Task: estimate the ωB97M-V//ωB97X-D3(BJ) result for the gas-phase dissociation GeH2⁻ → GeH + H⁻ (remark: not checked against measurements).
Answer: dissociation energy at 0 K 3.15 eV

Q: What does ωB97M-V//ωB97X-D3(BJ) give for the gas-phase dissociation Ir(acac)⁺ → Ir⁺ + acac (acac: acetylacetonato) (remark: not checked against measurements; includes a large, rough spin-orbit shift; a ground state's spin is unsure)?
A: The dissociation energy at 0 K is 5.22 eV.

Q: What does ωB97M-V//ωB97X-D3(BJ) give for the gas-phase dissociation InCl(NMe2)⁻ → InCl + NMe2⁻ (remark: not checked against measurements)?
A: The dissociation energy at 0 K is 2.56 eV.

Task: estimate the ωB97M-V//ωB97X-D3(BJ) result for the gas-phase dissociation WCl5(NHMe2)⁻ → WCl5⁻ + HNMe2 (remark: not checked against measurements).
Answer: dissociation energy at 0 K 1.16 eV

Q: What does ωB97M-V//ωB97X-D3(BJ) give for the gas-phase dissociation GaMe2(OEt)⁻ → GaMe(OEt)⁻ + CH3 (remark: not checked against measurements; the ion is at best metastable)?
A: The dissociation energy at 0 K is 1.70 eV.

Q: What does ωB97M-V//ωB97X-D3(BJ) give for the gas-phase dissociation SiCl2(NEtMe)⁻ → SiCl(NEtMe)⁻ + Cl (remark: not checked against measurements)?
A: The dissociation energy at 0 K is 4.85 eV.

Q: What does ωB97M-V//ωB97X-D3(BJ) give for the gas-phase dissociation Ga(EtCp)Me2⁻ → Ga(EtCp)Me + CH3⁻ (remark: not checked against measurements)?
A: The dissociation energy at 0 K is 3.20 eV.

Q: What does ωB97M-V//ωB97X-D3(BJ) give for the gas-phase dissociation Ir(hfac)(CO)⁻ → Ir(hfac)⁻ + CO (hfac: hexafluoroacetylacetonato) (remark: not checked against measurements; spin-contaminated)?
A: The dissociation energy at 0 K is 3.49 eV.

Q: What does ωB97M-V//ωB97X-D3(BJ) give for the unimolecular decomposition AsF2Br⁻ → F⁻ + AsFBr in vacuum (remark: not checked against measurements)?
A: The dissociation energy at 0 K is 2.77 eV.

Task: estimate the ωB97M-V//ωB97X-D3(BJ) result for the SnF⁺ + O dissociation pathway of isolated SnOF⁺ (remark: not checked against measurements; a ground state's spin is unsure).
Answer: dissociation energy at 0 K 0.44 eV

Q: What does ωB97M-V//ωB97X-D3(BJ) give for the gas-phase dissociation SiCl3(StBu)⁻ (in loosely held pieces) → SiCl2(StBu)⁻ + Cl (remark: not checked against measurements)?
A: The dissociation energy at 0 K is 3.12 eV.

Q: What does ωB97M-V//ωB97X-D3(BJ) give for the gas-phase fragmentation [Te(CF3)]⁺ → Te⁺ + CF3 (remark: not checked against measurements)?
A: The dissociation energy at 0 K is 1.93 eV.

Q: What does ωB97M-V//ωB97X-D3(BJ) give for the fragmentation pathway [SF2Br]⁺ → SF2 + [Br]⁺ (gas phase) (remark: not checked against measurements)?
A: The dissociation energy at 0 K is 4.17 eV.

Task: estimate the ωB97M-V//ωB97X-D3(BJ) result for the gas-phase dissociation ZnMe(iBu)⁺ → ZnMe⁺ + iBu (remark: not checked against measurements).
Answer: dissociation energy at 0 K 1.91 eV

Task: estimate the ωB97M-V//ωB97X-D3(BJ) result for the fragmentation pathway [MgI(OH)]⁺ → Mg(OH) + [I]⁺ (gas phase) (remark: not checked against measurements).
Answer: dissociation energy at 0 K 4.34 eV

Task: estimate the ωB97M-V//ωB97X-D3(BJ) result for the gas-phase dissociation MeNH2⁺ → CH2NH2⁺ + H (parent molecule: methylamine) (remark: not checked against measurements).
Answer: dissociation energy at 0 K 1.21 eV